First-principles data

rhombohedral BaNi2P2O8 in #148, Ge dopant on a P site, site fraction 1/8 by r²SCAN (remark: not the ground state; doubtful: it includes the strain energy of another functional's geometry) => substitutional energy 4.60 eV
tetragonal Mn3Co4Pt in #115, Ga dopant on a Co site (site 3 of 3), site fraction 1/16 by PET-OMat-S (machine-learned potential) => substitutional energy -0.64 eV
monoclinic KV5S8 in #12 by PBEsol+DMFT => largest paramagnetic-state d-shell local moment at long times 0.622 μB, maximum short-time (τ = 0) d-shell moment 1.912 μB
(010)-oriented monoclinic AgSn2As3 surface in #9, t_film = 19.2 Å by GGA-PBEsol => average nearest-neighbor distance 2.550 Å, film thickness (nucleus to nucleus) 17.43 Å, minimum interatomic distance 2.510 Å